First-principles data

## Cd2 Pb1 S4 Sn1 in Pmmm, No. 47
LAK results
remark: doubtful: it includes the strain energy of another functional's geometry
energy of formation: -0.62 eV per atom

## CaAgTe2 in P4/mmm
WC results
energy of formation: -0.70 eV per atom

## Mg1 Pb2 S4 Zn1 in Pmmm, No. 47
r2SCAN results
energy of formation: -0.70 eV per atom

## P1 S2 Sc3 in C2/c, No. 15
rMS-RPBEl results
remark: doubtful: it includes the strain energy of another functional's geometry
energy of formation: -1.77 eV per atom

## Ag2 Ni1 S4 Sn1 in I$\bar{4}$, No. 82
PBEsol results
energy of formation: -0.24 eV per atom

## Ba1 Bi2 Ni1 in Cmcm, No. 63
r2SCAN results
remark: doubtful: it includes the strain energy of another functional's geometry
energy of formation: -0.54 eV per atom

## Ge2 Ni1 Pt1 Sc1 in I$\bar{4}$m2, No. 119
r2SCAN results
remark: doubtful: it includes the strain energy of another functional's geometry
energy of formation: -0.64 eV per atom

## Ag1 Nb1 Si2 in P4/nmm, No. 129
r2SCAN results
energy of formation: -0.22 eV per atom

## Mo1 Se7 Te1 W3 in P3m1, No. 156
SCAN results
remark: doubtful: it includes the strain energy of another functional's geometry
energy of formation: -0.50 eV per atom

## Ir4 P3 Sr1 in P4/mmm, No. 123
HSE06 results
remark: doubtful: it includes the strain energy of another functional's geometry
energy of formation: -0.82 eV per atom

## Fe1 Mn4 N2 Si2 V1 in I422, No. 97
PET-OMat-S (machine-learned potential) results
energy of formation: -0.45 eV per atom

## Co1 Mo1 Si1 in P4/nmm, No. 129
LDA results
remark: doubtful: it includes the strain energy of another functional's geometry
energy of formation: -0.47 eV per atom

## Al2 Ge1 P4 Sn1 in Amm2, No. 38, Amm2 atomic arrangement with 100% mixed pairs
r2SCAN results
energy of formation: -0.21 eV per atom

## Mo4 Ni1 Ti5 in P4/mmm, No. 123
HSE06 results
energy of formation: -0.06 eV per atom

## RbKPb2As2 in P3m1
r²SCAN+SOC results
energy of formation: -0.46 eV per atom

## Pt1 Rh4 in R$\bar{3}$m, No. 166
PET-OMat-S (machine-learned potential) results
energy of formation: -0.01 eV per atom